First-principles data

hafnium germanate (space group #65)
functional: PBEsol
average high-frequency dielectric constant: 4.648
directionally averaged long-wavelength refractive index: 2.156

layered LiRhO2
functional: PBE
average high-frequency dielectric constant: 7.398
directionally averaged long-wavelength refractive index: 2.720

Al3InN4 (space group #12)
functional: PBE
average high-frequency dielectric constant: 6.185
directionally averaged long-wavelength refractive index: 2.487

MgZnF4 (space group #109)
functional: r²SCAN+D4
average high-frequency dielectric constant: 2.174
directionally averaged long-wavelength refractive index: 1.474
refractive index difference ne − no: 0.021
measured: MgZnF4 (phase not stated): refractive index = 1.41 (at 589 nm, greatest principal value)